First-principles data

Calculations on molybdenum mononitride on top of β-Ga₂O₃ (010) with r2SCAN meta-GGA yield a γ_int of 0.89 J m-2.

Calculations on AuAgK₂O₄ (space group Amm2, no. 38) with r2SCAN meta-GGA yield a Vzz(Ag) of 3.94 ×10²¹ V/m², an asymmetry parameter η of the Ag EFG tensor of 0.01, a Vzz(Au) of -11.9 ×10²¹ V/m², an asymmetry parameter η of the Au EFG tensor of 0.79, a magnitude of the Au quadrupole coupling constant of 157 MHz and a highest Au NQR frequency of 86.4 MHz.

With HSE06 hybrid DFT, we obtain for As migration by the interstitial mechanism in La2O3 (space group P-3m1) (hexagonal, charge +3) an Em in the (0 0 1) plane of 2.20 eV.

Calculations on Y3Co4B4C3 (space group I4/mmm) with r2SCAN+SOC yield a magnetic anisotropy energy density of -0.90 MJ/m³ and a magnetic anisotropy energy (MAE) of -0.23 meV per magnetic atom.

Calculations on Ba2MgIn (space group Imm2) with r2SCAN meta-GGA yield an asymmetry parameter η of the Mg EFG tensor of 0.91.

Calculations on IrRuO₄ (space group I4₁md, no. 109) with r2SCAN meta-GGA yield a magnitude of the Ir quadrupole coupling constant of 381 MHz and a highest Ir NQR frequency of 204 MHz.

With r2SCAN meta-GGA, we obtain for InPd₇ (space group I4/mmm, no. 139) a hyperbolic window width of 0.00 eV.

Calculations on electron transport in MgCaTe₂ (space group R-3m, no. 166) with HSE06+SOC yield a maximum PF/τ at 300 K with a Seebeck coefficient of at least 100 μV/K in magnitude of 8.0 ×10¹⁰ W/(m K² s) and a maximum PF/τ at 600 K with a Seebeck coefficient of at least 100 μV/K in magnitude of 46 ×10¹⁰ W/(m K² s).